DFT results

r2SCAN predicts that Zn substituting for Al (next to 2 Al and 10 Ni) in Ni13Al3 (Amm2) (1 in 6) (remark: doubtful) has an energy of substitution of 0.94 eV. AM05 gives Cd at the Nb position (Cd_Nb) in C15 Co₂Nb (1 of 8 replaced) (remark: doubtful: it includes the strain energy of another functional's geometry) an energy of substitution of 2.08 eV.